Within RPBE, diffusion of zirconium in bulk iridium (remark: the same calculation in r2SCAN missed its lab check) is found to have an energy difference between substitutional Zr and the most stable state of Zr there of 0.00 eV and an energy of the Zr–vacancy pair on the Ir lattice sites above the Zr ground-state configuration there of 1.42 eV.

Within RPBE, intergranular diffusion of Zr along the Σ5 (210)[001] symmetrical tilt boundary in fcc Cu (remark: the same calculation in r2SCAN missed its lab check) is found to have an energy difference between substitutional Zr and the most stable state of Zr there of 0.26 eV, an energy of the Zr–vacancy pair on the Cu lattice sites above the Zr ground-state configuration there of 0.00 eV and an energy of interstitial or interstitialcy Zr above the most favourable Zr configuration there of 0.35 eV.